DFT results

At the r²SCAN+rVV10 level, the point defect La_Sr in Sr₂PdCuAs₂ (P6̄m2) (1/8 substitution) (remark: doubtful) shows an energy of substitution of -0.78 eV. At the PBEsol level, the point defect Ge_In in BaIn₂Sb (P4mm) (1/16 substitution) shows an energy of substitution of 0.59 eV.